DFT results

Compound  System  Method  Remark  Solute trapping energy relative to an interstitial site in bulk Ru, negative if trapped [eV]
O at the [1-210](20-21) STGB in hcp Ru (tilt axis [1-210], boundary plane (20-21))  substituting on the most compressed Ru site, one solute atom per 0.72 nm²  DFT-r2SCAN  this method missed its lab check  0.20